{"formula": "gas-phase dissociative electron attachment e⁻ + SiH3(iPr-amd) → SiH2(iPr-amd) + H⁻", "case": "iPr-amd: N,N'-diisopropylacetamidinato", "xc": "ωB97M-V//ωB97X-D3(BJ)", "remark": "not checked against measurements", "thermochemical threshold Eth(0 K) [eV]": 2.95}
{"formula": "N on O's site in amorphous In-Ga-Zn oxide (In:Ga:Zn = 2:1:1)", "case": "at an O site originally bonded to Ga at 1.86 Å, Ga at 1.90 Å, In at 2.05 Å", "xc": "HSE", "remark": "a learned potential made the glass; not checked against measurements, and a related check on crystals missed; a single hole may be bound too weakly; one site in one model", "transition level ε(+/0) measured down from the CBM [eV]": 1.14, "transition level ε(0/−) measured down from the CBM [eV]": 0.24, "transition level ε(+/0) measured from the VBM [eV]": 1.33, "transition level ε(0/−) measured from the VBM [eV]": 2.22}
{"formula": "gaseous NbO⁻", "case": "triplet, anion of: niobium monoxide", "xc": "PBE0-D3(BJ)//ωB97X-D3(BJ)", "remark": "the singlet is spin-contaminated, so the true gap is probably about twice this", "S–T gap E_singlet − E_triplet (without ZPVE) [eV]": 0.30}
{"formula": "*SiH₃CH₃ decomposition to *CH₃ + *SiH₃ over the Si-terminated (021) facet of ZrSi₂ (lattice constants c < a < b)", "xc": "optB88-vdW//rev-vdW-DF2", "remark": "the same calculation in rev-vdW-DF2 missed its lab check", "forward barrier Ea,fwd, referenced to the adsorbed reactant [eV]": 1.11, "energy of the activated complex relative to the reactant in the gas phase [eV]": 0.61}
{"formula": "adsorbed HfCl₄ on β-Si₃N₄(0001) terminated with 6.0 F plus 6.0 NH per nm²", "case": "molecular adsorbate, areal density 0.67 nm⁻²", "xc": "r²SCAN+rVV10", "surface preparation energy (distortion to the adsorption geometry) [eV]": 0.07, "adsorbate deformation energy [eV]": 0.20, "adsorbate-surface interaction energy relative to the deformed fragments [eV]": -0.93, "E_ads,nl (nonlocal dispersion part of the adsorption energy) [eV]": -0.39, "ΔE_ZPE on adsorption [eV]": 0.02, "maximum harmonic frequency of the adsorbate [1/cm]": 388}
{"formula": "pristine TiN(100)", "case": "tricarbonyl(trimethylenemethane)ruthenium adsorbed on a full inhibitor layer of hexafluoroacetylacetone (enol) (bound by Hhfac → C5HO2F6* + ½ H2; 2.8 per nm²), less one molecule per cell,, lateral cell area: 1.78 nm²", "xc": "optB88-vdW//r²SCAN+rVV10", "remark": "not checked against measurements; its electronic state is in doubt", "molecular adsorption energy, E(surface + molecule) − E(surface) − E(molecule) [eV]": -0.80}
{"formula": "amorphous InGaZnO4 (cooled at 3 K/ps)", "case": "H atom (neighbours Ga at 1.53 Å (which has 3 O); nearest O at 2.24 and 2.69 Å) at an O vacancy holding two H (charge 0; as two H on metals; the missing O was bonded to 2 In and 1 Zn; nearest metals In at 2.0 Å, In at 2.1 Å, Zn at 2.2 Å, Ga at 2.9 Å and Zn at 3.3 Å)", "xc": "LAK on r²SCAN geometries", "remark": "such values missed their lab check, which had only other elements; a learned potential made the glass", "²H quadrupole coupling constant C_Q [MHz]": 0.089, "electric field gradient asymmetry parameter": 0.06}
{"formula": "Ge-substituted Hf₀.₅Zr₀.₅O₂ (monoclinic, P21/c) with a Ge cation fraction of 6.25%", "case": "film constrained in plane to the (001) net of the polar phase, biaxially strained by +3%, own lowest-energy orientation, alloy modeled by one Hf₁₅Zr₁₅Ge₂O₆₄ SQS", "xc": "r²SCAN+rVV10", "average dynamical charge of Ge, Born (transverse) [e]": 4.37, "average dynamical charge of Hf, Born (transverse) [e]": 5.13, "average dynamical charge of Zr, Born (transverse) [e]": 5.23, "average dynamical charge of O, Born (transverse) [e]": -2.57}
{"formula": "SiH₃SiHSiH₃/MoSi₂(101̄1) (hexagonal phase, Si termination)", "xc": "rev-vdW-DF2", "remark": "some starts fell apart, so it may be short-lived", "q_Bader(ads) [e]": -0.14, "adsorption-induced work function shift Δφ for a surface area of 1.07 nm² per adsorbate [eV]": -0.29, "maximum harmonic vibrational wavenumber of the adsorbate [1/cm]": 2152}
{"formula": "near-interface trivalent silicon (two Si back bonds, one O back bond), Al₂O₃ on Si(001)", "case": "0.6 Å into the Si from interface 1, the upper (001) face of Si against Al2O3, total charge 0, reaction: Si• + HCl → Si-Cl + H", "xc": "r²SCAN", "remark": "one path at one site in one model; the released atom ends up bonded, not free; the products have a lower arrangement; not checked against measurements", "EFS − EIS [eV]": -0.85}
{"formula": "elementary step cyclo[CH(O)CHCHCHCHCH]* → cyclo[CCHCHCH(O)CHCH]* + H* on the Mo(110) surface", "xc": "rev-vdW-DF2", "C-H bond length in the transition state (breaking bond) [angstrom]": 1.72, "magnitude of the TS imaginary frequency with the slab atoms held fixed [1/cm]": 1013, "total net Bader charge of the adsorbed species in the TS geometry [e]": -1.96, "ΔZPE‡ (forward) [eV]": -0.20}
{"formula": "two-atom system of uncharged He and B in free space", "case": "zero of energy at infinitely separated atoms, lowest electronic state obtained", "xc": "scalar-relativistic ωB97M-V", "remark": "not checked against measurements", "interatomic potential energy U(r) at r = 0.6 Å [eV]": 24.14, "interatomic potential energy U(r) at r = 0.7 Å [eV]": 14.08, "interatomic potential energy U(r) at r = 0.8 Å [eV]": 8.598, "interatomic potential energy U(r) at r = 0.9 Å [eV]": 5.583, "interatomic potential energy U(r) at r = 1 Å [eV]": 3.876, "interatomic potential energy U(r) at r = 1.1 Å [eV]": 2.851}
{"formula": "CH₃CH₂CH₂CH(a) → CH₃CH₂CH₂C(a) + H(a) on the Ru(0001) facet", "xc": "harmonic transition-state theory on RPBE//rev-vdW-DF2", "log10 k_fwd (s⁻¹) at 200 °C": 13.0, "log10 k_fwd (s⁻¹) at 300 °C": 13.1, "log10 k_fwd (s⁻¹) at 400 °C": 13.1, "log10 of the backward rate constant in site⁻¹ s⁻¹ at 300 °C and unit coverages": 6.9}
{"formula": "InAs (indium arsenide)", "sg": "F4̄3m, No. 216", "case": "intrinsic stacking fault on (111), 3% out-of-plane tensile strain, with work against the resulting constant stress counted in the energy, periodic array with 51 Å spacing", "xc": "TASK on r²SCAN geometries", "remark": "not checked against measurements", "calculated band gap of the unfaulted crystal [eV]": 0.425}
{"formula": "rock-salt AgF", "sg": "Fm-3m", "case": "r2SCAN structure", "xc": "r²SCAN + Boltzmann transport with a constant mean free path", "remark": "this method missed its lab check; its Fermi surface is small, so slight doping could change this greatly; it has a gap, or nearly one, in some functional, so may be no metal; the lattice has imaginary phonons at 295 K in one or more functionals; the bands' parts of the mean Hall coefficient nearly cancel, so unequal scattering could change even its sign", "single-band carrier concentration at 295 K from the absolute value of the mean RH [×10²² cm⁻³]": 0.0428, "Hall mobility μH at 295 K per nanometer of mean free path [cm²/(V s)]": 2.82}
{"formula": "H₃O⁺-assisted Si–O bond cleavage by H₃PO₄ in the low-k organosilicate cluster model Si(CH₃)(OH)₂-OSiH₃ in aqueous solution", "case": "microsolvated by 3 additional H2O, c(preassociated etchant) = 1 mol/L, associative path", "xc": "PBE0-D3(BJ)/SMD//B3LYP-D4", "remark": "this method missed its lab check", "Gibbs free energy of the reactant complex relative to the separated reactants at 25 °C [kJ mol⁻¹]": 4.4, "free energy of TS1 (Si–O formation with H transfer) relative to the isolated reactants at 25 °C [kJ mol⁻¹]": 70.4, "relative Gibbs energy of the intermediate adduct (25 °C, separated reactants taken as zero) [kJ mol⁻¹]": 64.7, "free energy of the second transition state (Si–O bond breaking and hydrogen transfer) with respect to the isolated reactants at 25 °C [kJ mol⁻¹]": 68.9, "product-complex free energy at 25 °C, referenced to the free reactants [kJ mol⁻¹]": 22.1}